First-principles data

* magnesium iodide [No. 156]: HSE06+D3 a 4.152 Å, c lattice constant 21.25 Å, ρ_calc 4.366 g/cm³, mean nearest-neighbour distance 2.915 Å, avg. interlayer spacing 7.084 Å [observed: MgI2 (P-3m1): density 4.43 g/cm³ (298 K)]
* AlRbS2 [No. 40], substitutional phosphorus on the sulfur site (PS) (5-fold site), substituted fraction x = 1/16: HSE06 a 5.824 Å, b 12.53 Å, c lattice constant 7.169 Å, mean distance between the dopant and its 2 nearest neighbours 2.365 Å, relative change in volume per atom 0.636 %
* SbSeO [C2]: rVV10 a 15.43 Å, b 4.003 Å, c lattice constant 4.244 Å, ρ_calc 5.534 g/cm³, mean nearest-neighbour distance 2.176 Å, cell angle beta (conventional cell) 97.04 degrees
* AsRh6Sb3Sr [No. 187], substitutional platinum on the rhodium site (PtRh) (11-fold site), substituted fraction x = 1/18: r²SCAN a 7.518 Å, c lattice constant 4.000 Å, mean distance between the dopant and its 11 nearest neighbours 2.884 Å, relative change in volume per atom 0.428 %
* LaNiO3 [No. 74], substitutional magnesium on the nickel site (MgNi), substituted fraction x = 1/8: r²SCAN a 5.397 Å, b 7.642 Å, c lattice constant 5.487 Å, mean distance between the dopant and its 6 nearest neighbours 2.016 Å, relative change in volume per atom 0.439 %
* Ni5Cu7 [P3m1], Pd substituting for Cu (site 1 of 7), 4.76% Pd: PBEsol a 2.491 Å, c lattice constant 24.57 Å, mean distance between the dopant and its 12 nearest neighbours 2.523 Å, relative change in volume per atom 1.094 %
* InN7Sc5Y [No. 160], substitutional lead on the scandium site (PbSc) (site 2 of 5), substituted fraction x = 1/15: r²SCAN a 3.269 Å, c lattice constant 55.53 Å, mean distance between the dopant and its 6 nearest neighbours 2.442 Å, relative change in volume per atom 1.847 %
* CoHf2Ni3Si4 [No. 115], substitutional bismuth on the silicon site (BiSi) (next to 2 Co, 2 Ni and 1 Si), with 6.25% bismuth: PBEsol a 3.740 Å, c lattice constant 9.693 Å, mean distance between the dopant and its 5 nearest neighbours 2.493 Å, relative change in volume per atom 2.876 %
* tritin tetroxide [No. 14], substitutional iridium on the tin site (IrSn) (6-fold site), substituted fraction x = 1/12: r²SCAN+rVV10 a 8.148 Å, b 4.801 Å, c lattice constant 5.705 Å, mean distance between the dopant and its 6 nearest neighbours 2.008 Å, relative change in volume per atom -1.640 %
* niobium monosulfide [No. 164], substitutional titanium on the niobium site (TiNb), substituted fraction x = 1/18: r²SCAN a 3.297 Å, c lattice constant 6.618 Å, mean distance between the dopant and its 6 nearest neighbours 2.479 Å, relative change in volume per atom -0.185 %
* Ni2PtRu3 [No. 51]: r²SCAN a 3.721 Å, b 3.765 Å, c lattice constant 11.04 Å, ρ_calc 13.21 g/cm³, mean nearest-neighbour distance 2.583 Å, minimum nearest-neighbour distance 2.544 Å
* AlAu2, (110)-oriented film, thickness t ≈ 10 Å: PBEsol a 6.880 Å, b 8.955 Å, mean nearest-neighbour distance 2.555 Å, geometric thickness (center to center of the outermost atoms) 8.878 Å
* CoSbTh [No. 216], substitutional rhodium on the cobalt site (RhCo), substituted fraction x = 1/8: r²SCAN a 6.528 Å, mean distance between the dopant and its 8 nearest neighbours 2.869 Å, relative change in volume per atom 1.273 %
* CdO7Zn6 [No. 5], substitutional nitrogen on the oxygen site (NO) (site 1 of 4), with 7.14% nitrogen: HSE06 a 10.38 Å, b 4.621 Å, c lattice constant 7.373 Å, mean distance between the dopant and its 4 nearest neighbours 2.052 Å, relative change in volume per atom 0.311 %
* NbOSc3 [No. 166], substitutional tin on the niobium site (SnNb), substituted fraction x = 1/7: r²SCAN a 6.273 Å, c lattice constant 7.690 Å, mean distance between the dopant and its 12 nearest neighbours 3.190 Å, relative change in volume per atom 0.790 %
* AgF6Fr2K [No. 225]: r²SCAN a 9.297 Å
* Ti5C3Si2 [R-3m]: r²SCAN a 3.065 Å, c lattice constant 45.67 Å
* BaMgO2 [No. 129], substitutional hydrogen on the oxygen site (HO) (6-fold site), substituted fraction x = 1/16: r²SCAN a 3.941 Å, c lattice constant 7.817 Å, mean nearest-neighbor distance d_NN of the dopant site 2.014 Å, relative change in volume per atom 0.511 %
* MgCo6GaC2 [Fm-3m]: r²SCAN a 7.495 Å
* H5K3Pd [No. 127], substitutional silver on the potassium site (AgK) (10-fold site), substituted fraction x = 1/12: r²SCAN a 7.458 Å, c lattice constant 5.543 Å, mean distance between the dopant and its 10 nearest neighbours 3.216 Å, relative change in volume per atom -1.234 %
* CsKAgSb [Ama2]: r²SCAN a 6.607 Å, b 8.459 Å, c lattice constant 11.13 Å, ρ_calc 4.288 g/cm³, mean nearest-neighbour distance 3.219 Å, minimum nearest-neighbour distance 2.698 Å
* γ-InSe [R3m], Li substituting for In (site 2 of 2), 1 in 14: rVV10 a 4.150 Å, c lattice constant 24.50 Å, mean distance between the dopant and its 4 nearest neighbours 2.604 Å, relative change in volume per atom -0.983 %
* Al5Ga3N8 [No. 6], substitutional tin on the aluminum site (SnAl) (site 3 of 4), substituted fraction x = 1/10: r²SCAN a 5.135 Å, b 6.334 Å, c lattice constant 5.489 Å, mean distance between the dopant and its 4 nearest neighbours 2.140 Å, relative change in volume per atom 3.501 %
* Hg3S4Zn, (010)-oriented film, thickness: approx. 8 Å, indexing: ordered cell: PBEsol a 7.044 Å, b 13.49 Å, mean nearest-neighbour distance 2.382 Å, geometric thickness (center to center of the outermost atoms) 6.660 Å